r2SCAN predicts that a Mg_Mn center in Nb-V-Mn compound NbVMn2 (P4/mmm) (12.5% Mg) has a lattice constant a of 2.984 Å, a lattice constant c of 6.001 Å, a mean distance from the doped site to its 14 nearest neighbours of 2.797 Å and a change in volume per atom of 3.150 %.
PBEsol predicts that SrCuMnTe3 (P21/m) has a lattice constant a of 8.411 Å, a lattice constant b of 4.129 Å and a lattice constant c of 9.296 Å.
r2SCAN predicts that the (001) surface of YZrGe (yttrium zirconium germanide) (I4/mmm) (7.9 Å film) has a surface energy of 0.9 J/m².
r2SCAN gives a Zn_Ni center in Hf3NiSi3 (hafnium nickel silicide) (C2/m) (1 in 6) a lattice constant a of 9.761 Å, a lattice constant b of 3.799 Å, a lattice constant c of 12.82 Å, a mean distance from the doped site to its 4 nearest neighbours of 2.418 Å and a change in volume per atom of 0.541 %.
revTPSS gives Sn3Ge5 (tin germanide) (P-43m) a density of states within about 0.4 eV of the Fermi level of 0.076 states/eV per atom.
PBEsol predicts that a Rh_Ga center (site 2 of 2) in monoclinic gallium sesquisulfide (1 in 12) has a net spin moment of the cell of 2 μB and a largest spin moment on one atom of 0.794 μB.
HSE06 gives a F_O center (3-fold site) in SrCu2O3 (strontium copper oxide) (Cmmm) (1 in 18) (remark: doubtful: it includes the strain energy of another functional's geometry) a substitution energy of -1.4 eV.
HSE06+D3(BJ) gives a Se_S[0] center (site 2 of 2) in In3Se2S (P3m1) (36-atom cell) a computed widest gap near the Fermi level of 1.276 eV and a computed gap between filled and empty levels of 1.276 eV.